Calculated properties

- Ti substituting for Ni at the NiAl(110)/Ta-terminated WC-type TaN(0001) coincidence interface, 1.51 nm² of interface per solute atom, surface cell ratio 13:20, relative rotation 16.1°, residual TaN strain 1.5% / -0.6%: r²SCAN (remark: not checked against measurements; an idealized interface, with no sites tried inside the TaN) lowest segregation energy, referenced to a substitutional site in bulk NiAl (negative values favour segregation) -1.11 eV
- W-for-Al substitution at the NiAl(110)‖w-AlN(000-1) (N-terminated) coincidence interface, 0.93 nm² of interface per solute atom, surface cell ratio 8:11, relative rotation 12.4°, residual AlN strain 3.7% / -2.7%: RPBE (remark: not checked against measurements; an idealized interface, with no sites tried inside the AlN) lowest segregation energy, referenced to a substitutional site in bulk NiAl (negative values favour segregation) -0.45 eV